CaPtGe in Imm2, (100) surface, 4.3 Å film / r2SCAN / theoretical band gap: 0.00 eV